Calculated properties

[DFT (r2SCAN)] RbVO₃ [Pbcm]: bulk modulus B0 = 29 GPa [expt.: bulk modulus 42.9 GPa (single crystal, isothermal, linear P-V fit, single-crystal XRD)]
[DFT (r2SCAN)] YAlO3 [Imma]: bulk modulus B0 = 207 GPa [expt.: YAlO3 (Pnma): bulk modulus 200.4 GPa]
[DFT (r2SCAN)] Ca₂SeS [R3̄m]: bulk modulus B0 = 56 GPa
[r2SCAN+U] fayalite (Fe₂SiO₄): bulk modulus B0 = 138 GPa [expt.: bulk modulus 137.9 GPa (fayalite)]
[DFT (r2SCAN)] BaPtSi₃ [I4mm]: bulk modulus B0 = 96 GPa
[DFT (r2SCAN)] UCo₄B [P6/mmm]: bulk modulus B0 = 180 GPa
[DFT (r2SCAN)] Hf₂NbMo₃ [R3̄m]: bulk modulus B0 = 192 GPa
[DFT (r2SCAN)] SrPdZrS₃ [P2₁/m]: bulk modulus B0 = 70 GPa
[DFT (r2SCAN)] La₂Nb₂O₅Se₂ [I4/mmm]: bulk modulus B0 = 111 GPa
[DFT (r2SCAN)] Mg₅PdAu₂ [Pbam]: bulk modulus B0 = 75 GPa
[r2SCAN+U] MgFe₂SbO₆ [P1]: bulk modulus B0 = 174 GPa
[DFT (r2SCAN)] Ag2CdSiTeS3 [Cm]: bulk modulus B0 = 52 GPa
[r2SCAN+rVV10] C₁₂H₁₉Ga [P1̄]: bulk modulus B0 = 10 GPa
[r2SCAN+U] Co₂Pt₂O₇ [Fd3̄m]: bulk modulus B0 = 172 GPa
[DFT (r2SCAN)] V₆CoGa [Pm3̄]: bulk modulus B0 = 204 GPa
[DFT (r2SCAN)] HfZr₃ [P6₃/mmc]: bulk modulus B0 = 99 GPa